DFT results

| Compound | Symmetry | Functional | Remark | net magnetization [μB/atom] |
|---|---|---|---|---|
| tetragonal MgBe2N2 | I4/mcm | r²SCAN+rVV10 | - | 0.00 |
| gamma-ZrH | P42/mmc | GGA-PBE | - | 0.00 |
| rhombohedral Bi2InTe3Cl3 | R-3 | r²SCAN+rVV10 | - | 0.00 |
| rhombohedral NiCl2 | R-3m | HSE | - | 0.00 |
| triclinic Li3Rh4B4 | P-1 | r²SCAN | - | 0.00 |
| trigonal Ni2Ga2Sn | P3m1 | GGA-PBE | - | 0.00 |
| tetragonal MgCo2Ni2Ga3 | P4/mmm | r²SCAN | - | 0.00 |
| orthorhombic Ra2PbO4 | Pbam | r²SCAN | - | 0.00 |
| orthorhombic CsCoO2 | P212121 | PBE+U | - | 0.00 |
| cubic Rh2NbGa | Fm-3m | GGA-PBE | - | 0.00 |
| monoclinic Cs2SrCaBr6 | P21/c | r²SCAN+rVV10 | - | 0.00 |
| rhombohedral CsSnBr3 | R3c | r²SCAN | - | 0.00 |
| monoclinic CaDyScSe4 | P2/m | r²SCAN+rVV10 | 4f moments left out | 0.00 |
| delta-CsPbI3 | Pnma | r²SCAN+rVV10 | - | 0.00 |
| orthorhombic Pa3O5Cl5 | Amm2 | r²SCAN+rVV10 | - | 0.00 |
| tetragonal In4AsP3 | I-42m | r²SCAN | - | 0.00 |